Calculated properties

Within r²SCAN+rVV10, the reaction OctPO3H2 → C8H18O3P* + H* (by O-H scission; OctPO3H2 = octylphosphonic acid) on amorphous HfO2 with 6.7 OH per nm² (2.39 nm² cell) (remark: one patch of a glass that a learned potential made) is found to have a dTS(H–O) of the bond formed in the reaction of 1.21 Å, a dTS(O–Hf) of the bond formed in the reaction of 2.12 Å, a dTS(O–H) of the bond cleaved in the reaction of 1.20 Å and a lower bound on the imaginary frequency of the transition state of 301 cm-1.

Within transition-state theory on HSE06-D3(BJ)//r²SCAN+rVV10, the reaction N-H* + Mn(iPr-amd)2 → N-Mn(iPr-amd)* + HiPr-amd (Mn(iPr-amd)2 = bis(N,N'-diisopropylacetamidinato)manganese) on amorphous Si3N4 surface with 4.3 NH2 nm⁻² and 4.3 NH nm⁻² (2.33 nm² cell, gas at 10 Pa) (remark: r2SCAN+rVV10 missed its lab check on sticking probabilities; a higher saddle may lie on the way; its edge-sharing tetrahedra may be unusually reactive; one patch of a glass that a learned potential made; the slab has a lower form) is found to have a log10 of the reverse rate constant in s⁻¹ at 250 °C of 11.7 and a log10 of the reactive uptake coefficient at 250 °C of -0.5.

Within r²SCAN+rVV10, the reaction O-H* + MoO2(acac)2 → O-MoO2(acac)* + Hacac (MoO2(acac)2 = bis(acetylacetonato)dioxomolybdenum) at a full inhibitor layer of acetic acid (bound by AcOH + OH* → C2H3O2* + H2O; 5.4 per nm²), less one molecule per cell, on amorphous Al2O3 with 7.2 OH per 100 Å² of surface (1.11 nm² cell) (remark: one patch of a glass that a learned potential made; the inhibitors move aside, over an unknown barrier; the reference layer relaxed to a lower form; the slab has a lower form) is found to have a transition-state H-O distance of the reacting pairs, shorter of the two of 1.05 Å, a longer of the two H-O distances involved in the reaction at the transition state of 1.49 Å, a shortest of 3 reacting Mo–O distances in the TS geometry of 2.25 Å and a largest of 3 reacting Mo–O interatomic distances at the saddle point of 2.88 Å.

The reaction [C4H9S]* + MoCl5 → Cl* + [C4H9S]MoCl4 at a full inhibitor layer of butanethiol (bound by BuSH → C4H9S* + ½ H2; 5.4 per nm²), less one molecule per cell, on clean (111) facet of Pt (1.67 nm² cell, gas at 10 Pa) was studied in transition-state theory on rev-vdW-DF2//r²SCAN+rVV10 (remark: not checked against measurements; a lower path may exist; from a constrained structure, not a true saddle; the products lie above the transition state; the top may be a constrained point on the way into the layer; with estimated vibrations), where its kB T² d ln k/dT for the reaction from the adsorbed state at 400 °C equals 0.51 eV, its log10 of the rate constant from the adsorbed state in s⁻¹ at 400 °C equals 9.7 and its log10 of the reactive uptake coefficient at 400 °C equals -3.2.

Within rev-vdW-DF2//r²SCAN+rVV10, the reaction Mo(PhEt)(PhEt·H)* + H2 → MoH(PhEt)* + PhEt·H2 on amorphous TiO2 (4.1 OH per nm²) after chemisorption of Mo(PhEt)2 as O-Mo(PhEt)(PhEt·H)* at O-H* sites, with no ligand released (1.46 nm² cell) (remark: not checked against measurements; one patch of a glass that a learned potential made; other bonds change too; the precursor's own reaction is doubtful) is found to have an energy change of reaction from isolated reactants to adsorbed products of 0.58 eV, a reaction energy from the separated reactants to the separated products of 1.32 eV and a by-product desorption energy of 0.74 eV.

Within transition-state theory on r²SCAN+rVV10, the reaction HfCl4 → HfCl3* + Cl* at a full inhibitor layer of phenylphosphonic acid (bound by PhPO3H2 → PC6H6O3* + ½ H2; 4.7 per nm²), less one molecule per cell, on bare Cu(111) (1.48 nm² cell, gas at 10 Pa) (remark: not checked against measurements; from a constrained structure, not a true saddle; the inhibitors move aside, over an unknown barrier; the rate leaves out the wait in a deeper state, so may be far too fast; the top may be a constrained point on the way into the layer; with estimated vibrations) is found to have a common logarithm of the net per-site reaction rate in s⁻¹ at 150 °C, competition from other reactions ignored of 1.6, a common logarithm of the net per-site reaction rate in s⁻¹ at 250 °C, competition from other reactions ignored of 1.2 and a common logarithm of the net per-site reaction rate in s⁻¹ at 350 °C, competition from other reactions ignored of 0.9.

Within RPBE//r²SCAN+rVV10, the reaction Ru(acac)3 → C15H20O6Ru* + H* (by C-H scission; Ru(acac)3 = tris(acetylacetonato)ruthenium) on clean C54-TiSi2(001) (1.57 nm² cell) (remark: r2SCAN+rVV10 missed its lab check on barriers; crowded by its periodic images; other bonds change too; the slab has a lower form) is found to have an apparent barrier (transition state vs. separated reactants) of -1.76 eV.

The reaction MoF5* + H2 → MoHF4* + HF on disordered RuO2 layer on Ru(0001), with 3.8 OH per nm² (a model of ruthenium's native oxide), carrying the product of O-H* + MoF6 → O-MoF5* + HF (1.57 nm² cell, gas at 10 Pa) was studied in transition-state theory on rev-vdW-DF2//r²SCAN+rVV10 (remark: not checked against measurements; its electronic state is in doubt; one patch of a glass that a learned potential made; the precursor's own reaction is doubtful; the product isn't quite the equation's), where its common logarithm of the net per-site reaction rate in s⁻¹ at 150 °C, competition from other reactions ignored equals -11.5, its common logarithm of the net per-site reaction rate in s⁻¹ at 250 °C, competition from other reactions ignored equals -8.7, its common logarithm of the net per-site reaction rate in s⁻¹ at 350 °C, competition from other reactions ignored equals -6.9 and its common logarithm of the net per-site reaction rate in s⁻¹ at 450 °C, competition from other reactions ignored equals -5.6.

The reaction [C2H5O]* + HfCl4 → Cl* + [C2H5O]HfCl3 at a full inhibitor layer of ethanol (bound by EtOH + OH* → C2H5O* + H2O; 3.4 per nm²), less one molecule per cell, on amorphous MoO3 with 4.1 OH/nm² (model of the native oxide on Mo) (1.46 nm² cell, gas at 10 Pa) was studied in transition-state theory on ωB97M-V//r²SCAN+rVV10 (remark: not checked against measurements; in the adsorbed product the ligand only bridges to the surface; one patch of a glass that a learned potential made; other bonds change too; with estimated vibrations), where its Arrhenius activation energy for desorption of the gaseous product at 250 °C equals 2.00 eV and its log10(k_des/s⁻¹) of the gaseous product at 250 °C equals 0.3.

A full inhibitor layer of butanethiol (bound by BuSH → C4H9S* + H*, opening a bond of the surface) on OH/H-terminated Si0.5Ge0.5(100) (Si-OH and Ge-H on every dimer, alternating from side to side along the row) (1.22 nm² cell, 1.6 molecules per nm²) was studied in rev-vdW-DF2//r²SCAN+rVV10 (remark: r2SCAN+rVV10 missed its lab check on layers' densities and losses; one more molecule would fit; this layer may not form), where its mean ΔEr per molecule equals -0.83 eV.

Within transition-state theory on optB88-vdW//r²SCAN+rVV10, the reaction [C4H9S]* + Hf(NMe2)4 → NMe2* + [C4H9S]Hf(NMe2)3 (Hf(NMe2)4 = tetrakis(dimethylamido)hafnium) at a full inhibitor layer of butanethiol (bound by BuSH → C4H9S* + ½ H2; 6.1 per nm²), less one molecule per cell, on bare W(110) (1.48 nm² cell, gas at 10 Pa) (remark: not checked against measurements; from a constrained structure, not a true saddle; the reference layer relaxed to a lower form; with estimated vibrations) is found to have a log10 of the rate constant from the adsorbed state in s⁻¹ at 250 °C of -46.4.

Within transition-state theory on optB88-vdW//r²SCAN+rVV10, the reaction HfCl4 → HfCl3* + Cl* at a full inhibitor layer of butanethiol (bound by BuSH + OH* → C4H9S* + H2O; 5.8 per nm²) on OH-terminated hexagonal La2O3(0001) at a coverage of 10.0 OH nm⁻² (1.20 nm² cell, gas at 10 Pa) (remark: not checked against measurements; an unconfirmed saddle; the inhibitors move aside, over an unknown barrier; the slab has a lower form; the surface has many forms, and lower ones may exist; with estimated vibrations) is found to have a log10 of the rate constant from the adsorbed state in s⁻¹ at 250 °C of -13.1.

Within optB88-vdW//r²SCAN+rVV10, the reaction [C5H14NSi]* + HfCl4 → Cl* + [C5H14NSi]HfCl3* at a full inhibitor layer of (dimethylamino)trimethylsilane (bound by SiMe3(NMe2) → SiC5H14N* + ½ H2; 2.2 per nm²) on clean (10-10) facet of Ru (0.92 nm² cell) (remark: not checked against measurements; from a constrained structure, not a true saddle; its electronic state is in doubt; r2SCAN+rVV10's magnetism here may be an artefact) is found to have an apparent barrier (transition state vs. separated reactants) of -0.50 eV and an ETS − EIS, with the adsorbed state as initial state (IS) of 0.42 eV.

The reaction Ru(dmbd)(CO)3 → Ru(dmbd)(CO)2* + CO* (Ru(dmbd)(CO)3 = tricarbonyl(2,3-dimethylbutadiene)ruthenium) on clean TiC(100) (1.21 nm² cell) was studied in RPBE//r²SCAN+rVV10 (remark: r2SCAN+rVV10 missed its lab check on barriers), where its ETS − EIS, with the adsorbed state as initial state (IS) equals 0.88 eV and its apparent barrier (transition state vs. separated reactants) equals 1.43 eV.

Within transition-state theory on rev-vdW-DF2//r²SCAN+rVV10, the reaction Co(CO)3(NO) → Co(CO)2(NO)* + CO at a full inhibitor layer of (dimethylamino)trimethylsilane (bound by SiMe3(NMe2) + H* → SiC3H9* + C2H7N; 2.8 per nm²) on amorphous SiO2 with 4.1 OH per 100 Å² of surface (1.45 nm² cell, gas at 10 Pa) (remark: not checked against measurements; one patch of a glass that a learned potential made; the slab has a lower form; with estimated vibrations) is found to have a kB T² d ln k/dT for the reaction from the adsorbed state at 250 °C of 1.61 eV, a log10 of the rate constant from the adsorbed state in s⁻¹ at 250 °C of -2.0, a log10 of the reverse rate constant in s⁻¹ at 250 °C of 11.5 and a log10 of the reactive uptake coefficient at 250 °C of -16.3.

Within r²SCAN+rVV10, the reaction Mo(NMe2)3* + H2 → MoH(NMe2)2* + HNMe2 on Cu2O(100) with 5.6 bridging OH per nm² (a model of copper's native oxide), carrying the product of O-H* + Mo(NMe2)4 → O-Mo(NMe2)3* + HNMe2 (1.43 nm² cell) (remark: its electronic state is in doubt) is found to have a Bader net atomic charge of the reacting Mo at the saddle point of 1.90 e and a Bader net atomic charge of the reacting N at the saddle point of -1.16 e.

The reaction Si-H* + RuCp2 → Si-Ru(C5H5)* + CpH (with further changes of bonds; RuCp2 = bis(cyclopentadienyl)ruthenium) on dimerized Si(100)-(2×1) slab bearing one OH per dimer along one side of the row and one H per dimer along the other (1.18 nm² cell) was studied in HSE06-D3(BJ)//r²SCAN+rVV10 with a ωB97M-V cluster correction (remark: not checked against measurements; the gaseous product is hardly bound there), where its energy change of reaction from isolated reactants to adsorbed products equals 1.70 eV.

Within optB88-vdW//r²SCAN+rVV10, the reaction C2H3O2* + H2 → AcOH + H* at a full inhibitor layer of acetic acid (bound by AcOH → C2H3O2* + ½ H2; 5.2 per nm²) on clean c-TaN(100), distorted (1.54 nm² cell) (remark: r2SCAN+rVV10 missed its lab check on layers' densities and losses; the ideal slab's distortion is peculiar to this cell) is found to have an energy change of reaction from isolated reactants to adsorbed products of 0.96 eV.

The reaction Ru(cymene)(chd) → C16H21Ru* + H* (by C-H scission; Ru(cymene)(chd) = (1,3-cyclohexadiene)(p-cymene)ruthenium) on TiN(111) covered by a complete O layer continuing the N sublattice, with H on one third of the O atoms (0.93 nm² cell) was studied in optB88-vdW//r²SCAN+rVV10 (remark: r2SCAN+rVV10 missed its lab check on barriers; crowded by its periodic images), where its ETS − EIS, with the adsorbed state as initial state (IS) equals 2.96 eV and its apparent barrier (transition state vs. separated reactants) equals 1.43 eV.

Within HSE06-D3(BJ)//r²SCAN+rVV10, bis(ethylcyclopentadienyl)ruthenium adsorbed on a full inhibitor layer of 3-hexyne (bound by hexyne + H* → C6H11*; 2.7 per nm²) on native oxide of tungsten, modeled as amorphous WO3 with 4.1 OH per nm² (1.46 nm² cell) (remark: not checked against measurements; one patch of a glass that a learned potential made) is found to have a non-dissociative adsorption energy (negative if bound) of -0.82 eV.

Within optB88-vdW//r²SCAN+rVV10, the reaction Mo(C6H6)* + H2 → MoH(C6H6·H)* on hydroxylated monoclinic ZrO2(-111), with 4.5 bridging OH per nm², carrying the product of Mo(C6H6)2 → Mo(C6H6)* + C6H6 (1.33 nm² cell) (remark: not checked against measurements; the precursor's own reaction is doubtful) is found to have an energy change of reaction from isolated reactants to adsorbed products of -0.31 eV.

The reaction [C4H10O3P]* + Ru(tmm)(CO)3 → [C4H10O3P]Ru(tmm)(CO)2* + CO (Ru(tmm)(CO)3 = tricarbonyl(trimethylenemethane)ruthenium) at a full inhibitor layer of butylphosphonic acid (bound by BuPO3H2 + OH* → PC4H10O3* + H2O; 4.7 per nm²) on amorphous Ta2O5 with 4.7 OH per nm² (1.27 nm² cell, gas at 10 Pa) was studied in transition-state theory on HSE06-D3(BJ)//r²SCAN+rVV10 (remark: not checked against measurements; a higher saddle may lie on the way; from a constrained structure, not a true saddle; one patch of a glass that a learned potential made; the separated products may be too high; the slab has a lower form; with estimated vibrations), where its common logarithm of the net per-site reaction rate in s⁻¹ at 150 °C, competition from other reactions ignored equals -30.5, its common logarithm of the net per-site reaction rate in s⁻¹ at 250 °C, competition from other reactions ignored equals -24.8 and its common logarithm of the net per-site reaction rate in s⁻¹ at 350 °C, competition from other reactions ignored equals -21.0.

Within transition-state theory on rev-vdW-DF2//r²SCAN+rVV10 (no better than guessing on published processes), the initial uptake of MoCl5 with no inhibitor on bare Mo(110) versus α-cristobalite SiO2(101) with 4.9 single silanols per nm² (precursor at 10 Pa) (remark: this method missed its lab check on sticking probabilities; first steps on ideal surfaces, not a film's selectivity; this approach missed its lab check on selectivity; uptake on Mo(110) may be too high; uptake on hydroxylated cristobalite may be too low) is found to have a log10 relative uptake rate of Mo(110) with respect to the hydroxylated cristobalite surface at 250 °C of 3.7, a log10 relative uptake rate of Mo(110) with respect to the hydroxylated cristobalite surface at 400 °C of 4.2 and a log10 relative uptake rate of Mo(110) with respect to the hydroxylated cristobalite surface at 550 °C of 4.5.

The reaction Ru(chd)(CO)3 → Ru(CO)3* + chd* (Ru(chd)(CO)3 = tricarbonyl(1,3-cyclohexadiene)ruthenium) on bare Co(0001) (0.84 nm² cell) was studied in RPBE//r²SCAN+rVV10 (remark: r2SCAN+rVV10 missed its lab check on barriers; from a constrained structure, not a true saddle), where its ETS − EIS, with the adsorbed state as initial state (IS) equals 1.09 eV and its apparent barrier (transition state vs. separated reactants) equals 1.12 eV.